Task: estimate the r²SCAN result for ThNiSi₂ (Cmcm).
Answer: energy of formation -0.9 eV per atom

Task: estimate the HSE result for Li₂CuN (Cmcm).
Answer: energy of formation -0.3 eV per atom